With GGA-PBEsol, we obtain for Sc2CuAl3 (space group P3m1) an E_form of -0.43 eV/atom. Calculations on hafnium disulfide (space group No. 194) with HSE06+D3(BJ) yield a theoretical E_g of 0.89 eV. Experimentally, HfS2 (phase not stated) has a band gap of 2.0 eV (bulk).